DFT results

Within r2SCAN meta-GGA, an O atom (neighbours Ga at 1.82 Å (which has 4 O), Zn at 1.94 Å (4 O), In at 2.07 Å (4 O); 3.28 Å from the defect) at an O vacancy (charge +1; the missing O was bonded to 2 In and 1 Ga; nearest metals Ga at 1.9 Å, In at 1.9 Å, In at 2.5 Å, Zn at 3.2 Å and In at 3.5 Å) in InGaZnO4 in a low-density amorphous state at 5.53 g/cm³ (remark: a learned potential made the glass; this form is never the stable one in HSE06) is found to have a s-like net spin within the atom's PAW radius of 0.004 electrons and a p-projected spin density integrated over the atomic PAW sphere of 0.045 electrons.